Ir(111) with 1.0 F/nm² on the terrace, etch step *IrF + *F → IrF2(g) (the Ir is an adatom, and takes F from the terrace), 1.02 nm^2 surface supercell; rev-vdW-DF2//r2SCAN+rVV10 (remark: not checked against measurements; its electronic state is in doubt; the open-shell product is less sure); effective activation energy E<sub>a</sub>,eff (largest uphill climb from any state to a later one, desorption included) 4.36 eV
Mo(110), with half a layer of O in threefold hollows (2×1), etch step *Mo + *OH + HCl(g) → *Mo-Cl + H2O(g) (HCl turning OH into H2O; once the site has reacted with 1 HCl), 1.12 nm^2 surface supercell; r2SCAN+rVV10 (remark: not checked against measurements; a better way to the gas may need less); effective activation energy E<sub>a</sub>,eff (largest uphill climb from any state to a later one, desorption included) 0.83 eV